Q: What does CCSD(T)//ωB97X-D3(BJ) give for the gas-phase dissociative electron attachment e⁻ + Ga(SiMe3)Cl2 → Ga(SiMe3)Cl⁻ + Cl (remark: not checked against measurements)?
A: The thermodynamic threshold (T = 0 K) is 2.53 eV.

Task: estimate the B3LYP-D4/C-PCM result for the aqueous cleavage of the Si-N bond of Si(CH3)3-NHSiH3 (a cluster model of SiCN) by HF2⁻ with NH4⁺ (3 further explicit waters, etchant at 1 mol/L, its parts already together, direct path with no adduct) (remark: this method missed its lab check; ωB97M-V's Si-N barriers are far below those from measured etch rates).
Answer: G(top) − G(bottom) at 25 °C for the two points that set the ωB97M-V barrier 68.4 kJ/mol

Task: estimate the r²SCAN-D4//ωB97X-D3(BJ) result for the gas-phase ligand-exchange reaction SnCl₂ + In(CH₃)₃ → Sn(CH₃)Cl + In(CH₃)₂Cl (remark: not checked against measurements).
Answer: enthalpy of reaction at 298 K -6.0 kJ/mol

Q: What does r²SCAN give for interstitial boron near the interface between amorphous Al₂O₃ and the underlying amorphous InGa₃Zn₂O₈ (1.4 Å into the amorphous InGa3Zn2O8 from interface 2, bonded to 4 O at charge +3, bonded to 1 Ga + 2 O at charge +1) (remark: one site in one model; includes a wider rearrangement of the stack; the defect moves or rebonds away from this site; not converged with the cell's size; an unsure charge correction; its depth differs with its charge; the same calculation in HSE06 missed its lab check)?
A: The defect effective U parameter centered on charge state +2 is -3.91 eV.